With HSE, we obtain for Sr₂TaVO₆ (space group No. 87) a phonon mean free path at which the normalized cumulative κL reaches 0.5 (BTE with HSE06, T = 300 K) of 10.1 nm and a Γ_4ph/Γ_total of heat-carrying modes (300 K, BTE, HSE06) of 14.3 %.
With HSE, we obtain for MnAs₂O₆ (space group No. 162) a phonon mean free path at which the normalized cumulative κL reaches 0.5 (BTE with HSE06, T = 300 K) of 32.6 nm and a Γ_4ph/Γ_total of heat-carrying modes (300 K, BTE, HSE06) of 7.6 %.
Calculations on Zn₂Mn₂Nb₂O₉ (space group No. 165) with HSE yield a phonon mean free path at which the normalized cumulative κL reaches 0.5 (BTE with HSE06, T = 300 K) of 9.1 nm, a Γ_4ph/Γ_total of heat-carrying modes (300 K, BTE, HSE06) of 21.3 % and a bulk-normalised phonon thermal conductivity κph/κph,bulk at grain size d = 50 nm and T = 300 K (HSE06) of 84 %.
With HSE, we obtain for ZnNiSi₂O₆ (space group No. 15) a phonon mean free path at which the normalized cumulative κL reaches 0.5 (BTE with HSE06, T = 300 K) of 27.5 nm and a Γ_4ph/Γ_total of heat-carrying modes (300 K, BTE, HSE06) of 7.7 %.